{"compound": "Ba12Lu23AgO48", "space_group": "Pm", "method": "r²SCAN", "enthalpy of formation [eV atom⁻¹]": -3.42}
{"compound": "Rb12BaY13SbS25", "space_group": "R3", "method": "r²SCAN", "enthalpy of formation [eV atom⁻¹]": -2.12}
{"compound": "Hf9N10", "space_group": "P-1", "method": "r²SCAN", "enthalpy of formation [eV atom⁻¹]": -1.91}
{"compound": "NiHf8Si4Te8", "space_group": "R-3m", "method": "r²SCAN", "enthalpy of formation [eV atom⁻¹]": -0.77}
{"compound": "KCo4Ga6", "space_group": "P4/mmm", "system": "no spin", "method": "r²SCAN", "enthalpy of formation [eV atom⁻¹]": -0.05}
{"compound": "Ta4BSe8", "space_group": "R3m", "method": "r²SCAN", "enthalpy of formation [eV atom⁻¹]": -0.70}
{"compound": "BaPbZr2S6", "space_group": "P21/m", "method": "r²SCAN+rVV10", "enthalpy of formation [eV atom⁻¹]": -1.74}
{"compound": "Ca2NiHfO6", "space_group": "P21/c", "method": "r²SCAN", "enthalpy of formation [eV atom⁻¹]": -2.74}
{"compound": "TaO2F", "space_group": "P4/mmm", "method": "r²SCAN", "enthalpy of formation [eV atom⁻¹]": -3.25}
{"compound": "perovskite SmVO3", "method": "r²SCAN+U", "enthalpy of formation [eV atom⁻¹]": -3.26}
{"compound": "Ni7CuGe2Si2", "space_group": "P-62m", "method": "r²SCAN", "enthalpy of formation [eV atom⁻¹]": -0.36}
{"compound": "BaAgC4", "space_group": "P6/mmm", "method": "r²SCAN+rVV10", "enthalpy of formation [eV atom⁻¹]": -0.16}